tetragonal NbSiC in P4/nmm, tetragonal was studied in GGA-PBEsol, where its formation energy equals -0.16 eV per atom.